With DFT (r2SCAN), we obtain for KRh2As2 (I4/mmm) a phonon-limited resistivity at 300 K along the most conductive direction (r2SCAN) of 16.84 uOhm cm, a maximum-to-minimum directional resistivity ratio from the r²SCAN functional of 8.57, an electron-phonon resistivity at 77 K in the Ziman approximation of 3.87 uOhm cm, a temperature coefficient of the phonon-limited resistivity at 300 K in r2SCAN of 0.36 % per K, a Drude relaxation time at 300 K (r2SCAN) of 17.7 fs and a r2SCAN plasma frequency of 3.40 eV.
With DFT (r2SCAN), we obtain for HfSiTe (hafnium silicon telluride) (P4/nmm) a phonon-limited resistivity at 300 K along the most conductive direction (r2SCAN) of 10.97 uOhm cm, a maximum-to-minimum directional resistivity ratio from the r²SCAN functional of 18.36, a ρph(77 K) from Ziman's formula with r2SCAN of 1.82 uOhm cm, a temperature coefficient of the phonon-limited resistivity at 300 K in r2SCAN of 0.396 % per K, a Drude relaxation time at 300 K (r2SCAN) of 22.4 fs and a r2SCAN plasma frequency of 3.70 eV.
Calculations on La2Ni2I (P21/m) with DFT (r2SCAN) yield a phonon-limited resistivity at 300 K along the most conductive direction (r2SCAN) of 98.81 uOhm cm, a maximum-to-minimum directional resistivity ratio from the r²SCAN functional of 6.72, a ρph(77 K) from Ziman's formula with r2SCAN of 29.95 uOhm cm, a temperature coefficient of the phonon-limited resistivity at 300 K in r2SCAN of 0.348 % per K, a Drude relaxation time at 300 K (r2SCAN) of 9.7 fs and a r2SCAN plasma frequency of 1.84 eV.
Calculations on NiPtCuGa (P4/nmm) with DFT (r2SCAN) yield a phonon-limited resistivity at 300 K along the most conductive direction (r2SCAN) of 4.43 uOhm cm, a maximum-to-minimum directional resistivity ratio from the r²SCAN functional of 1.51, a ρph(77 K) from Ziman's formula with r2SCAN of 1.00 uOhm cm, a temperature coefficient of the phonon-limited resistivity at 300 K in r2SCAN of 0.355 % per K, a Drude relaxation time at 300 K (r2SCAN) of 28.0 fs and a r2SCAN plasma frequency of 5.53 eV.
Calculations on α-Rh2As with DFT (r2SCAN) yield a phonon-limited resistivity at 300 K along the most conductive direction (r2SCAN) of 4.54 uOhm cm, a maximum-to-minimum directional resistivity ratio from the r²SCAN functional of 1, an electron-phonon resistivity at 77 K in the Ziman approximation of 0.69 uOhm cm, a temperature coefficient of the phonon-limited resistivity at 300 K in r2SCAN of 0.36 % per K, a Drude relaxation time at 300 K (r2SCAN) of 27.1 fs and a r2SCAN plasma frequency of 6.31 eV.
With DFT (r2SCAN), we obtain for LiPtAl2 (Fm-3m) a phonon-limited resistivity at 300 K along the most conductive direction (r2SCAN) of 6.30 uOhm cm, a maximum-to-minimum directional resistivity ratio from the r²SCAN functional of 1, a ρph(77 K) from Ziman's formula with r2SCAN of 0.78 uOhm cm, a temperature coefficient of the phonon-limited resistivity at 300 K in r2SCAN of 0.398 % per K, an electron momentum relaxation time at 300 K (Drude model) of 15.2 fs and a r2SCAN plasma frequency of 7.15 eV.
Calculations on SrPtSb (I41md) with DFT (r2SCAN) yield a phonon-limited resistivity at 300 K along the most conductive direction (r2SCAN) of 36.98 uOhm cm, a maximum-to-minimum directional resistivity ratio from the r²SCAN functional of 1.06, a ρph(77 K) from Ziman's formula with r2SCAN of 8.31 uOhm cm, a temperature coefficient of the phonon-limited resistivity at 300 K in r2SCAN of 0.34 % per K, a Drude relaxation time at 300 K (r2SCAN) of 9.4 fs and a r2SCAN plasma frequency of 3.67 eV.
Calculations on YCuSn (P63mc) with DFT (r2SCAN) yield a phonon-limited resistivity at 300 K along the most conductive direction (r2SCAN) of 19.54 uOhm cm, a maximum-to-minimum directional resistivity ratio from the r²SCAN functional of 3.01, a ρph(77 K) from Ziman's formula with r2SCAN of 4.24 uOhm cm, a temperature coefficient of the phonon-limited resistivity at 300 K in r2SCAN of 0.36 % per K, a Drude relaxation time at 300 K (r2SCAN) of 52.2 fs and a r2SCAN plasma frequency of 1.93 eV.
With DFT (r2SCAN), we obtain for ScIr2In (Fm-3m) a phonon-limited resistivity at 300 K along the most conductive direction (r2SCAN) of 7.54 uOhm cm, a maximum-to-minimum directional resistivity ratio from the r²SCAN functional of 1, a ρph(77 K) from Ziman's formula with r2SCAN of 1.35 uOhm cm, a temperature coefficient of the phonon-limited resistivity at 300 K in r2SCAN of 0.36 % per K, an electron momentum relaxation time at 300 K (Drude model) of 88.6 fs and a r2SCAN plasma frequency of 2.71 eV.
With DFT (r2SCAN), we obtain for RaIr2Si2 (I4/mmm) a phonon-limited resistivity at 300 K along the most conductive direction (r2SCAN) of 14.44 uOhm cm, a maximum-to-minimum directional resistivity ratio from the r²SCAN functional of 2.03, a ρph(77 K) from Ziman's formula with r2SCAN of 3.40 uOhm cm, a temperature coefficient of the phonon-limited resistivity at 300 K in r2SCAN of 0.381 % per K, a Drude relaxation time at 300 K (r2SCAN) of 21.1 fs and a r2SCAN plasma frequency of 3.26 eV.
With DFT (r2SCAN), we obtain for MoN (molybdenum mononitride) (P63/mmc) a phonon-limited resistivity at 300 K along the most conductive direction (r2SCAN) of 14.04 uOhm cm.
With DFT (r2SCAN), we obtain for Ca3TlN (Pm-3m) a phonon-limited resistivity at 300 K along the most conductive direction (r2SCAN) of 33.14 uOhm cm, a maximum-to-minimum directional resistivity ratio from the r²SCAN functional of 1, a ρph(77 K) from Ziman's formula with r2SCAN of 6.55 uOhm cm, a temperature coefficient of the phonon-limited resistivity at 300 K in r2SCAN of 0.35 % per K, a Drude relaxation time at 300 K (r2SCAN) of 10.3 fs and a r2SCAN plasma frequency of 3.78 eV.
Calculations on YbNi2P2 (I4/mmm) with DFT (r2SCAN) yield a phonon-limited resistivity at 300 K along the most conductive direction (r2SCAN) of 7.61 uOhm cm, a maximum-to-minimum directional resistivity ratio from the r²SCAN functional of 1.85, a ρph(77 K) from Ziman's formula with r2SCAN of 1.42 uOhm cm, a temperature coefficient of the phonon-limited resistivity at 300 K in r2SCAN of 0.38 % per K, a Drude relaxation time at 300 K (r2SCAN) of 25.3 fs and a r2SCAN plasma frequency of 4.20 eV.
Calculations on SrRuPF (P4/nmm) with DFT (r2SCAN) yield a phonon-limited resistivity at 300 K along the most conductive direction (r2SCAN) of 15.26 uOhm cm, a maximum-to-minimum directional resistivity ratio from the r²SCAN functional of 1021, a ρph(77 K) from Ziman's formula with r2SCAN of 2.92 uOhm cm, a phonon-limited temperature coefficient of resistivity α (300 K) of 0.38 % per K, a Drude relaxation time at 300 K (r2SCAN) of 30.7 fs and a r2SCAN plasma frequency of 2.64 eV.
With DFT (r2SCAN), we obtain for LaThBe2Si2 (P-3m1) a phonon-limited resistivity at 300 K along the most conductive direction (r2SCAN) of 28.03 uOhm cm, a maximum-to-minimum directional resistivity ratio from the r²SCAN functional of 1.38, a ρph(77 K) from Ziman's formula with r2SCAN of 3.67 uOhm cm, a phonon-limited temperature coefficient of resistivity α (300 K) of 0.40 % per K, a Drude relaxation time at 300 K (r2SCAN) of 13.3 fs and a r2SCAN plasma frequency of 3.46 eV.
With DFT (r2SCAN), we obtain for Sr2GeC3H2 (R-3m) a phonon-limited resistivity at 300 K along the most conductive direction (r2SCAN) of 22.74 uOhm cm, a maximum-to-minimum directional resistivity ratio from the r²SCAN functional of 7.06, a ρph(77 K) from Ziman's formula with r2SCAN of 4.59 uOhm cm, a phonon-limited temperature coefficient of resistivity α (300 K) of 0.461 % per K, a Drude relaxation time at 300 K (r2SCAN) of 21.9 fs and a r2SCAN plasma frequency of 2.65 eV.